Simulation summary

* reaction 11/3 Ni2Al3(s) + Ni(CO)4(g) → 4/3 Al2O3(s) + 25/3 NiAl(s) + 4 C(s): RPBE//rev-vdW-DF2 (remark: this method missed its lab check, putting depositions too far uphill) electronic reaction energy ΔE_r -11.75 eV, Gibbs free energy change at 200 °C for gaseous reactants and products each at 1 bar -10.04 eV, Gibbs free energy change at 300 °C for gaseous reactants and products each at 1 bar -9.71 eV, Gibbs free energy change at 400 °C for gaseous reactants and products each at 1 bar -9.36 eV
* pristine (111) facet of Rh, ordered monolayer of the alkyne C20H38 (R-C≡CH → RCC* + ½ H2, R = octadecyl), molecular coverage 5.36 nm⁻², 1 per periodic cell: optB88-vdW on rev-vdW-DF2 geometries (remark: not checked against measurements; noisy by about 0.05 eV) work function Φ of the uncoated substrate 5.46 eV